DFT results

diamond cubic Si (Fd-3m), interstitial Ru, charge 0, spin 1, about Td symmetry, nucleus: Si with 4 Si at 2.35 to 2.39 Å and 1 Ru at 2.74 Å, 2.74 Å from the atom with the most spin, mean of 6 alike by DD-PBE0 on HSE06 geometries (remark: the isotropic part lacks core polarization) → isotropic ²⁹Si hyperfine coupling a 0.22 MHz, axial ²⁹Si hyperfine coupling b (A∥ = a + 2b) 0.58 MHz